First-principles data

| Formula | Case | Method | Mean distance from P to 4 Cd neighbours (for the defect's P, 64-site cell, one k-point) [Å] | Mean distance from Cl to 3 Cd neighbours (for the defect's Cl, 64-site cell, one k-point) [Å] |
|---|---|---|---|---|
| CdTe | complex of substitutional P on the Te site and substitutional Cl on the Te site, q = 0, point group Cs | HSE06 at r²SCAN's lattice | 2.511 | 2.795 |